Computed values

## amorphous In-Ga-Zn oxide (In:Ga:Zn = 1:4:1), O atom (bonded to 3 Ga; 2.67 Å from the defect) at interstitial H (charge -1; as a hydroxyl; nearest metals Zn at 2.4 Å, Ga at 2.4 Å, Ga at 2.4 Å, Ga at 2.5 Å and Ga at 2.7 Å)
DFT-r2SCAN results
remark: not checked against measurements; a learned potential made the glass; metals trap two of the electrons, and in HSE06 such forms are almost never as stable as charge +1; includes a lasting rearrangement of the glass; without the cell's charged background, about 0.2 eV higher per unit of positive charge; with the core hole its sign may differ
initial-state oxygen 1s core-electron binding energy minus its mean value in the film without defects: 0.02 eV
initial-state O 1s core-level shift (CLS) from the same atom's binding energy in the pristine structure: -0.42 eV

## aqueous conversion of [RuO(SO4)(H2O)4] (octahedral, triplet, ligand bound by 1 sulfuryl O) to [RuO(SO4)(H2O)3] (octahedral, triplet, ligand bound by 2 sulfuryl O), balanced by liquid water; ligand, in any protonation state: sulfate
r²SCAN-D4/SMD//B3LYP-D4 with no outer waters results
remark: not checked against measurements
ΔG°(25 °C): 10.1 kJ/mol

## zinc-blende cadmium telluride (F-43m, No. 216), strontium dopant on a cadmium site
DD-RSH-CAM results
r_min(Sr–Te), charge state q = 0: 3.06 Å
off-centre displacement of the Sr atom at charge 0: 0.09 Å

## hydroxylated α-Al2O3(0001) termination with 15.3 μ-OH/nm², C atom (in a molecule with no bond to the surface; bonded to 3 H and N; one of 4 alike) of intact adsorbed W(NtBu)2(NMe2)2, adsorbed at a surface density of 0.73 × 10¹⁴ per cm²
HSE06 ΔSCF on r²SCAN+rVV10 geometries results
remark: its lab check passed, but had no case like this
C 1s core ionization energy (relative to the vacuum level of the surface with no adsorbate, calibrated using one experimental peak): 290.00 eV

## OH-terminated amorphous InGaZnO4 (6.9 OH nm⁻²), band of the O-H stretch of OH bonded to Ga (one mode per cell) at the reacting site before the step O-H* + MoO2Cl2 → O-MoO2Cl* + HCl, supercell cross-section 1.2 nm²
rev-vdW-DF2 results
remark: one small patch, and a learned potential made the glass
mean internuclear distance r of the bonds taking part in the stretch: 0.973 Å

## SiH3N(CH3)2* → N(CH3)2* + SiH3* step on a mixed Ni/Si-terminated NiSi(111) slab carrying 8.6 co-adsorbed CO per nm², cell cross-section 1.16 nm^2
r²SCAN+rVV10//rev-vdW-DF2 results
remark: the same calculation in rev-vdW-DF2 missed its lab check on clean surfaces' barriers; the surface itself rearranges; the layer rearranges into a higher form than its reference, and a lower one may exist; only an estimate, as no saddle converged
barrier height from the adsorbed reactant to the transition state: 2.41 eV
transition-state energy referenced to the vapor-phase reactant: 1.93 eV

## H-terminated Si(110) with an additional 1.6 H per nm², recoil ejection of SiH2 from the surface, SiH2 group with 2 Si–Si bonds to the solid and its Si at 1.30 Å below the outermost atom, launched as a whole along the outward normal, 1.25 nm² surface cell, T = 0 K
RPBE on r²SCAN geometries results
remark: the same calculation in r2SCAN missed its lab check on differences between elements' cohesive energies
unrelaxed binding energy of SiH2 (cost of removal as a neutral unit, all atoms fixed): 4.66 eV

## ordered PbZr0.5Ti0.5O3 (R3m, No. 160), phosphorus dopant on an oxygen site, 9b site bonded to 1 Zr, 1 Ti and 1 Pb, average bond length 2.19 Å, at the growth limit most favourable to its formation, element-referenced chemical potentials -3.52 eV (P) and -2.49 eV (O)
r²SCAN with HSE06 band edges results
remark: an unsure finite-size correction; not checked against measurements
charge-state +7 formation energy (E_F at the VB maximum): -8.81 eV
defect formation energy E^f for a mid-gap Fermi level: 4.77 eV

## α-cristobalite SiO2(101) at 4.9 Si-CH3 groups/nm², etch step (*O)3Si(CH3) + HF(g) → (*O)2SiF(CH3) + *OH (HF breaking the Si-O back bond), supercell cross-section 1.63 nm²
RPBE//r²SCAN+rVV10 results
remark: r2SCAN+rVV10 missed its lab check on barriers; a higher saddle may lie on the way; the saddle covers only a later part of the step
E_act (adsorbed reactants → TS): 1.50 eV
transition-state energy minus the sum of the isolated reactant energies: 1.42 eV

## amorphous 1:2:1 indium-gallium-zinc oxide, Ga atom (bonded to 5 O at 1.84 to 2.04 Å), defect-free, melt-quenched sample 5
HSE06 on r²SCAN geometries results
remark: such values missed their lab check; a learned potential made the glass
gallium-71 quadrupolar coupling C_Q: -16.3 MHz

## otherwise clean GaN(10-10), strained by −1.5% in its plane, reaction H* + H* → H2(g) (recombinative desorption) at two bonded surface atoms (Ga-H and N-H), 1.28 nm² cell
r²SCAN+rVV10 results
remark: this method missed its lab check on barriers
activation energy: 2.53 eV
reverse reaction barrier relative to the adsorbed product state: 0.73 eV

## AlBrI* dissociation to AlBr* + I* on the (110) face of Al-terminated D0₂₃ (ZrAl3-type) ZrAl3
rev-vdW-DF2 results
remark: this method missed its lab check
barrier height from the adsorbed reactant to the transition state: 0.15 eV

## zinc-blende indium phosphide, cadmium dopant on an indium site neighboring a nitrogen dopant on a phosphorus site, charge -1, C3v symmetry, local vibrational mode: the highest of 2, 2-fold degenerate
PBEsol at r²SCAN's lattice results
harmonic wavenumber for a supercell of 64 lattice sites with single-k-point sampling: 471 1/cm

## Si–H bond oxidation in SiH(OH)2-H by aqueous H2O2, 3 further explicit waters, etchant at 1 mol/L, a second alternative to the lowest path found, multistep oxidation
ωB97M-V/C-PCM//B3LYP-D4 results
remark: this method missed its lab check; probably too high, as this functional overestimates saddles with a long O-O bond
largest free energy barrier at 25 °C measured from the reactants or any preceding minimum: 132.7 kJ/mol

## surface-bound F atom on a slab of CoAl(110) with Al and Co in the top layer, weakest-bound F at 4.4 atoms/nm² (3/cell), most stable site, others still adsorbed
rev-vdW-DF2 results
maximum displacement of a substrate atom due to all F atoms in the supercell: 0.17 Å
host-lattice strain energy per cell due to all F atoms: 0.40 eV

## hafnium oxide, O primary knock-on atom (PKA), monoclinic baddeleyite, a < b < c, β = 99°, 3-fold coordinated by Hf, 192-atom cell at 0 K, recoil about 3° off [-100] and 59° from the nearest bond direction, path passing 1.0 Å from the Hf atom 3.4 Å ahead, single trajectory at 42.8 eV recoil energy
r²SCAN molecular dynamics results
remark: the pseudopotentials are a few % off in the closest collision
potential energy increase ΔU with respect to the ideal lattice after 27.47 fs: 19.17 eV
potential energy increase ΔU with respect to the ideal lattice after 42.22 fs: 20.29 eV
potential energy increase ΔU with respect to the ideal lattice after 62.42 fs: 27.92 eV
potential energy increase ΔU with respect to the ideal lattice after 94.09 fs: 28.56 eV
potential energy increase ΔU with respect to the ideal lattice after 139.49 fs: 24.99 eV
potential energy increase ΔU with respect to the ideal lattice after 207.73 fs: 20.25 eV